Simulation summary

Compound, Symmetry, Case, Method, Remark, Result
CH6N3O4Re, P-1, -, r²SCAN+rVV10, -, median energy of optical excitations 8.367 eV
downeyite (SeO2), -, sheared by +6.75% between the [110] and [001] axes, r²SCAN+D3(BJ), -, median energy of optical excitations 7.221 eV; strain energy per atom 1.901 meV atom⁻¹; shear stress τ 0.690 GPa
YScIn2N4, I-4m2, -, r²SCAN, -, median energy of optical excitations 5.402 eV
Ba2OTe, P4/nmm, -3% biaxial strain in the (001) plane, rSCAN, -, median energy of optical excitations 5.973 eV
AgBC4N4, "P-43m, no. 215", "(001) biaxial strain, ε = -0.8%", r²SCAN, -, median energy of optical excitations 8.192 eV; strain energy per atom 0.028 meV atom⁻¹; ⟨σ∥⟩ (tension positive) -0.049 GPa
HfSiC2, "R3m, no. 160", uniaxial strain ε = +0.75% along [0001], PBEsol, -, median energy of optical excitations 3.980 eV; strain energy per atom 0.742 meV atom⁻¹; applied uniaxial stress (σ > 0 for tension) 2.497 GPa
Tl6WO12, "R-3, no. 148", sheared by +6.75% between the [11-20] and [0001] axes, PBEsol, -, median energy of optical excitations 3.806 eV; strain energy per atom 8.964 meV atom⁻¹; shear stress τ 3.135 GPa
Sn3PbO8, "Pm, no. 6", "(001) biaxial strain, ε = +2%", r²SCAN, doubtful: two programs disagree under PBEsol, median energy of optical excitations 7.242 eV
CTe2, "Cmce, no. 64", -, HSE06+BSE, -, median energy of optical excitations 2.813 eV
CS2, Cmce, -, HLE16, -, median energy of optical excitations 4.297 eV
BaCaAl4O8, "Pm, no. 6", "(100) biaxial strain, ε = -1.5%", PBEsol, -, median energy of optical excitations 11.20 eV; strain energy per atom 4.816 meV atom⁻¹; ⟨σ∥⟩ (tension positive) -4.423 GPa
LiSeAsS, Cm, +1% biaxial strain in the (100) plane, GAM, -, median energy of optical excitations 1.713 eV